1. NaSbTeSe (P212121), gap: HSE06, wavelength: 589, thickness: 500: r2SCAN with spin-orbit coupling, by independent particles and with the shift to HSE06's gap spread of the onset of absorption between polarisations with spin-orbit coupling 0.33 eV, absorption coefficient at 589 nm with spin-orbit coupling 30.34 per μm, limiting solar efficiency of a film 500 nm thick with spin-orbit coupling 24.9 %, electronic permittivity by independent particles with spin-orbit coupling 18.96